{"compound": "Mo2VReTe8", "space_group": "Imm2", "system": "neutral Mo interstitial, 24-atom cell", "method": "rVV10", "remark": "doubtful: the moment doesn't fit the electron count, so bands are partly filled on this k-mesh", "total spin moment per cell [μB]": 1.008, "largest atomic spin magnetic moment [μB]": 1.071}